Computed values

Ag6 As1 O6 P1 (#146)
functional: r²SCAN
formation energy from the elements: -0.8 eV/atom

Ag1 In2 Na1 Te4(1 0 0) surface (#121), t_film = 12.8 Å
functional: GGA-PBEsol
valence band maximum below the vacuum level: 4.7 eV

Zr2VN2 (C2/m)
functional: HSE06
calculated electronic band gap: 0.0 eV

Au2 Ba1 Ca2(0 1 0) surface (#36), t_film = 14.6 Å
functional: r2SCAN+SOC
remark: doubtful
mean density of states in a window of roughly ±0.2 eV centred on EF: 0.718 states/eV per atom

Ir1 Ta1 (#51), Au_Ir (site 1 of 2), 1-in-12 replacement
functional: r²SCAN
lattice constant a: 13.79 angstrom
lattice parameter b: 2.856 angstrom
lattice parameter c: 4.852 angstrom
avg. dopant–NN distance (12 neighbors): 2.837 angstrom
change in cell volume per atom: 0.452 %

orthorhombic perovskite BiInO3(0 1 0) surface (#33), t_film = 8.4 Å
functional: r²SCAN
valence band maximum below the vacuum level: 5.9 eV

Au1 Cu4 Sn3 (#25), V_Sn (q = 0) (site 1 of 3), 32-atom host supercell, chemical potentials taken from the elemental phases
functional: GAM
remark: doubtful: it includes the strain energy of another functional's geometry
defect formation enthalpy ΔHf: 1.1 eV

Au3 Zn1(11-20) surface (#187), t_film = 7.3 Å
functional: HSEsol
calculated electronic band gap: 0.0 eV